DFT results

In₂AlN₂P (space group Cm, no. 8), V(Al)⁰ center (next to 1 N), simulation box of 36 atoms by r2SCAN → maximum host-atom displacement 0.632 angstrom